Within HISS, the (010) sodium carbodiimide surface (C2/m) (slab thickness = 4.9 Å) is found to have an ionization energy of 5.41 eV.
Within BEEF-vdW, the (100) surface of KNaMoO2F4 (P4/nmm) (6.0 Å film) (remark: doubtful: it includes the strain energy of another functional's geometry) is found to have a surface energy of 0.26 J/m2.
As_P in Zr5Sn3P (zirconium tin phosphide) (P6_3/mcm) (substitution level 1/4) was studied in r²SCAN, where its lattice constant a equals 8.616 Å, its lattice constant c equals 5.953 Å, its mean distance from the doped site to its 6 nearest neighbours equals 2.680 Å and its change in volume per atom equals 0.400 %.
Within PBEsol, the (001) surface of Cu8Sn (I4/mmm) (7.4 Å film) is found to have a surface energy of 1.48 J/m2.
the (001) orthorhombic caesium permanganate surface (Pnma) (slab thickness = 7.9 Å) was studied in HSE06, where its electron affinity equals 4.56 eV.
Ag2ZnAlTe4 (silver zinc aluminum telluride) (C2) was studied in r2SCAN+D4, where its volume equals 29.9 Å³/atom.
the (100) Cd3Mg2Se2Te3 surface (I-4m2) (slab thickness = 4.5 Å) was studied in HSE06, where its electron affinity equals 3.47 eV.
Va_I (q = 0) (next to 1 Mn and 2 Pb) in PbMn2I6 (lead manganese iodide) (C2/m) (simulation box of 36 atoms) was studied in rVV10, where its calculated widest gap near the Fermi level equals 0.615 eV and its calculated gap between filled and empty levels equals 0.373 eV.
Within SOGGA11, Al substituting for B in Co2B (I4/mcm) (1 in 8) (remark: doubtful: it includes the strain energy of another functional's geometry) is found to have a substitution energy of 1.03 eV.
Within PBEsol, Cl_O in Zn2OS (I-42d) (substitution level 1/10) is found to have a calculated widest gap near the Fermi level of 1.176 eV and a calculated gap between filled and empty levels of 0.000 eV. Measurements on ZnO0.5S0.5 (alloy) find a band gap of 2.6 eV (film).
Within r²SCAN, TaAgPdCu intermetallic (P4/nmm) is found to have a density of states within about 0.4 eV of the Fermi level of 0.491 states/eV per atom.
O_i (q = 0) in CsRb2IrO4 (cesium rubidium iridium oxide) (I-4m2) (32-atom supercell, elemental reference states) was studied in vdW-DF-C09 (remark: doubtful: it includes the strain energy of another functional's geometry), where its formation energy equals -0.85 eV.